DFT results

With r2SCAN, we obtain for In$_6$Ag$_6$Ba (No. 71) an electrons per atom (filled shells, Ba 5p) of 5.9, a band centre from the Fermi level (filled shells, Ba 5p) of -13.63 eV, an electrons per atom (filled shells, Ag 4d) of 9.8, a band centre from the Fermi level (filled shells, Ag 4d) of -5.10 eV, an electrons per atom (filled shells, In 5s) of 1.3 and a band centre from the Fermi level (filled shells, In 5s) of -5.35 eV. Calculations on C$_9$H$_8$BrIOSe (No. 4) with r2SCAN+rVV10 yield an electrons per atom (filled shells, C 2p) of 2.7, a band centre from the valence band top (filled shells, C 2p) of -5.45 eV, an electrons per atom (filled shells, H 1s) of 0.6, a band centre from the valence band top (filled shells, H 1s) of -6.57 eV, an electrons per atom (filled shells, O 2p) of 4.6 and a band centre from the valence band top (filled shells, O 2p) of -5.21 eV.